Computed values

We ran MACE-MPA-0 (machine-learned potential) on the (11-20) surface of CoAgCu2 in P-6m2 (film thickness 6.5 Å) and found that its surface energy is 1.08 J/m².